Calculated properties

r²SCAN run on SbP₃O₉ (C222₁, #20) finished: average electron effective mass = 1.30 mₑ
r²SCAN run on Th2Ag (I4/mcm) finished: real relative permittivity (n² − k²) at 633 nm = -21, ε2 at 633 nm = 28